TiRhSn in Cm, No. 8 by r²SCAN => Ti 3d electron count per atom (filled states) 2.8, occupied Ti 3d band centre relative to the VBM -1.93 eV, Rh 4d electron count per atom (filled states) 8.4, occupied Rh 4d band centre relative to the VBM -3.06 eV, Sn 5s electron count per atom (filled states) 1.4, occupied Sn 5s band centre relative to the VBM -8.02 eV